Formula	Space group	Case	Method	Result	experiment
Li₄Te₃S	P1, no. 1	-	r2SCAN meta-GGA	crystallographic density D_x 3.639 g/cm3; average nearest-neighbor distance 2.616 Å; a-axis lattice constant 4.775 Å; b 6.308 Å; c 6.936 Å; avg. NN distance (S) 2.490 Å	-
MgYAu₂Zn₂	P3̄m1, no. 164	-	r2SCAN meta-GGA	crystallographic density D_x 9.341 g/cm3; average nearest-neighbor distance 2.728 Å; a-axis lattice constant 4.462 Å; c 6.577 Å; mean distance d_avg of the 14 nearest atoms from the Y site 3.187 Å	-
CaGeP2O8	C2/m	-	HSE06 hybrid DFT	crystallographic density D_x 3.587 g/cm3; average nearest-neighbor distance 1.622 Å; a-axis lattice constant 7.801 Å; b 5.106 Å; c 7.038 Å; conventional-cell β 92.04 degrees	-
TiSi₄C₅	I4̄, no. 82	-	r2SCAN meta-GGA	crystallographic density D_x 3.363 g/cm3; average nearest-neighbor distance 1.902 Å; a-axis lattice constant 6.996 Å; c 4.445 Å; mean distance d_avg of the 4 nearest atoms from the Ti site 2.031 Å	-
Na3LiTe2	P-4m2	-	HSE06 hybrid DFT	crystallographic density D_x 3.040 g/cm3; average nearest-neighbor distance 3.069 Å; a-axis lattice constant 5.037 Å; c 7.129 Å; mean distance d_avg of the 8 nearest atoms from the Te site 3.086 Å	-
GaB₄As₂P₂Sb	P1, no. 1	-	r2SCAN meta-GGA	crystallographic density D_x 4.891 g/cm3; average nearest-neighbor distance 2.067 Å; a-axis lattice constant 4.974 Å; b 6.036 Å; c 6.056 Å; mean P–neighbor distance (3 nearest neighbors) 1.991 Å	-
Cd3HgF8	Pm	-	r2SCAN meta-GGA	crystallographic density D_x 7.806 g/cm3; average nearest-neighbor distance 2.286 Å; a-axis lattice constant 5.870 Å; b 3.581 Å; c 6.981 Å; conventional-cell β 90.00 degrees	-
Ti₂VPt	P4/mmm, no. 123	-	r2SCAN meta-GGA	crystallographic density D_x 9.367 g/cm3; average nearest-neighbor distance 2.686 Å; a-axis lattice constant 3.118 Å; c 6.233 Å; mean distance d_avg of the 14 nearest atoms from the Ti site 2.879 Å	-
WTlOI₄	C2/m, no. 12	-	r2SCAN+rVV10	crystallographic density D_x 7.013 g/cm3; average nearest-neighbor distance 2.601 Å; a-axis lattice constant 14.29 Å; b 3.817 Å; c 8.299 Å; conventional-cell β 107.5 degrees	-
HfAuPtZn	F4̄3m, no. 216	-	r2SCAN meta-GGA	crystallographic density D_x 15.63 g/cm3; average nearest-neighbor distance 2.800 Å; a-axis lattice constant 6.466 Å; mean distance d_avg of the 12 nearest atoms from the Au site 2.944 Å	-
In₂Al₂NAs₃	P3m1, no. 156	-	r2SCAN meta-GGA	crystallographic density D_x 4.880 g/cm3; average nearest-neighbor distance 2.357 Å; a-axis lattice constant 3.961 Å; c 13.08 Å; mean distance d_avg of the 4 nearest atoms from the As site 2.486 Å	-
Cu₆AlGe	P6̄m2, no. 187	-	r2SCAN meta-GGA	crystallographic density D_x 8.164 g/cm3; average nearest-neighbor distance 2.567 Å; a-axis lattice constant 5.202 Å; c 4.174 Å; mean distance d_avg of the 12 nearest atoms from the Al site 2.588 Å	-
Ta₂MoW₅	P4̄m2, no. 115	-	r2SCAN meta-GGA	crystallographic density D_x 17.57 g/cm3; average nearest-neighbor distance 2.762 Å; a-axis lattice constant 4.518 Å; c 6.375 Å; mean distance d_avg of the 8 nearest atoms from the Mo site 2.763 Å	-
Fr₂CsH₃	I4/mmm, no. 139	-	r2SCAN meta-GGA	crystallographic density D_x 4.765 g/cm3; average nearest-neighbor distance 3.209 Å; a-axis lattice constant 4.573 Å; c 19.39 Å; mean distance d_avg of the 6 nearest atoms from the Cs site 3.218 Å	-
SrMgSbH	P3m1, no. 156	-	r2SCAN meta-GGA	crystallographic density D_x 4.113 g/cm3; average nearest-neighbor distance 2.313 Å; a-axis lattice constant 4.657 Å; c 5.045 Å; avg. 1NN shell distance (Mg site) 1.897 Å	-
Ti₃V₃MoW₂Co₃	Imm2, no. 44	-	r2SCAN meta-GGA	crystallographic density D_x 9.547 g/cm3; average nearest-neighbor distance 2.595 Å; a-axis lattice constant 4.250 Å; b 12.75 Å; c 6.012 Å; mean Mo–neighbor distance (8 nearest neighbors) 2.598 Å	-
Re3S4SeTe	Cm	-	r2SCAN+D3(BJ)	crystallographic density D_x 8.525 g/cm3; average nearest-neighbor distance 2.409 Å; a-axis lattice constant 12.79 Å; b 3.203 Å; c 9.909 Å; conventional-cell β 121.0 degrees	-
Cu2Pb3GeAs6	P1	-	r2SCAN meta-GGA	crystallographic density D_x 6.761 g/cm3; average nearest-neighbor distance 2.465 Å; a-axis lattice constant 7.256 Å; b 7.259 Å; c 7.270 Å; mean Ge–neighbor distance (4 nearest neighbors) 2.495 Å	-
ZnHg3Te4	P-43m	-	r2SCAN meta-GGA	crystallographic density D_x 7.268 g/cm3; average nearest-neighbor distance 2.734 Å; a-axis lattice constant 6.456 Å; mean distance d_avg of the 4 nearest atoms from the Zn site 2.670 Å	-
Co2FeAl	Fm-3m	-2.4% uniaxial strain along [001]	r2SCAN meta-GGA	crystallographic density D_x 7.415 g/cm3; average nearest-neighbor distance 2.444 Å; minimum first-shell coordination distance d_min of Al 2.444 Å; first-shell Al bond distance (max.) 2.444 Å; mean strain normal to the load axis 0.821 %	-
Mg₂BC₂	I4/mmm, no. 139	-	DFT (PBEsol)	crystallographic density D_x 2.425 g/cm3; average nearest-neighbor distance 1.772 Å; a-axis lattice constant 3.234 Å; c 10.93 Å; avg. NN distance (C) 1.437 Å; avg. NN distance (B) 1.437 Å	-
In₂AlAs₂N	Imm2, no. 44	-	r2SCAN meta-GGA	crystallographic density D_x 5.491 g/cm3; average nearest-neighbor distance 2.330 Å; a-axis lattice constant 3.829 Å; b 4.045 Å; c 16.42 Å; mean distance d_avg of the 4 nearest atoms from the N site 2.172 Å	-
NaTaO₂	P6₃/mmc, no. 194	-	r2SCAN meta-GGA	crystallographic density D_x 9.048 g/cm3; average nearest-neighbor distance 2.189 Å; a-axis lattice constant 2.941 Å; c 11.56 Å; mean distance d_avg of the 6 nearest atoms from the Na site 2.317 Å	-
Li4TeSeS4	C2/m	-	HSE06 hybrid DFT	crystallographic density D_x 3.175 g/cm3; average nearest-neighbor distance 2.487 Å; a-axis lattice constant 10.13 Å; b 6.889 Å; c 5.433 Å; conventional-cell β 90.99 degrees	-
NbIr₃	P6₃/mmc, no. 194	-	r2SCAN meta-GGA	crystallographic density D_x 18.75 g/cm3; average nearest-neighbor distance 2.735 Å; a-axis lattice constant 5.544 Å; c 4.455 Å; mean distance d_avg of the 12 nearest atoms from the Nb site 2.765 Å	NbIr3 (L12, Pm-3m): density 18.8 g/cm³
strontium metaphosphate	C2/m, no. 12	-	r2SCAN meta-GGA	crystallographic density D_x 4.098 g/cm3; average nearest-neighbor distance 1.718 Å; a-axis lattice constant 8.433 Å; b 3.596 Å; c 7.101 Å; conventional-cell β 112.4 degrees	SrP2O6 (amorphous): density 3.2 g/cm³
CdMg₂S₂Se	Imm2, no. 44	-	r2SCAN meta-GGA	crystallographic density D_x 3.417 g/cm3; average nearest-neighbor distance 2.488 Å; a-axis lattice constant 4.116 Å; b 12.38 Å; c 5.800 Å; mean distance d_avg of the 4 nearest atoms from the Mg site 2.486 Å	-
Cs₂BiSbN₂	Cm, no. 8	-	r2SCAN meta-GGA	crystallographic density D_x 4.616 g/cm3; average nearest-neighbor distance 2.504 Å; mean Bi–neighbor distance (3 nearest neighbors) 3.093 Å; mean Sb–neighbor distance (3 nearest neighbors) 3.093 Å	-
Sc₄Zr₂In₂ON	I4/mmm, no. 139	-	r2SCAN meta-GGA	crystallographic density D_x 5.814 g/cm3; average nearest-neighbor distance 2.395 Å; a-axis lattice constant 6.263 Å; c 9.055 Å; mean O–neighbor distance (6 nearest neighbors) 2.251 Å; mean N–neighbor distance (6 nearest neighbors) 2.210 Å	-
Pd₅SbGe	P4/mmm, no. 123	-	r2SCAN meta-GGA	crystallographic density D_x 10.62 g/cm3; average nearest-neighbor distance 2.598 Å; a-axis lattice constant 4.021 Å; c 7.029 Å; mean distance d_avg of the 12 nearest atoms from the Sb site 2.852 Å	-
Sc₃In₃YN₇	R3m, no. 160	-	r2SCAN meta-GGA	crystallographic density D_x 6.393 g/cm3; average nearest-neighbor distance 2.299 Å; a-axis lattice constant 3.293 Å; c 55.27 Å; mean distance d_avg of the 6 nearest atoms from the Y site 2.358 Å	-
MgInSc₂Ni	Cmcm, no. 63	-	r2SCAN meta-GGA	crystallographic density D_x 4.845 g/cm3; average nearest-neighbor distance 2.805 Å; a-axis lattice constant 4.518 Å; b 19.41 Å; c 4.499 Å; mean Mg–neighbor distance (12 nearest neighbors) 3.164 Å	-